{"formula": "O_i in a melt-quenched a-InGaZnO4 model, dT/dt = -3 K/ps during the quench", "case": "site with a peroxide configuration at q = 0, O–Zn = 2.05 Å and O–In = 2.24, 2.26 Å on one O, O–In = 2.13, 2.17 Å on the other", "xc": "HISS", "remark": "a learned potential made the glass; not checked against measurements, and a related check on crystals missed; one site in one model; includes a lasting rearrangement of the glass", "(0/2-) level's depth below the conduction band minimum [eV]": 1.37, "(0/2-) level relative to the valence band maximum [eV]": 2.22}